Simulation summary

Formula; System; Functional; Ground-state q_Bader(Si) [e]; Si Bader charge variation ΔQ with respect to the perfect lattice [e]
α-quartz silica; nearest-neighbor Oᵢ–S_O pair, charge -2, atom: Si with 3 O at 1.65 to 1.67 Å and 1 S at 1.97 Å, 2.0 Å from the defect; r²SCAN; 3.05; -0.18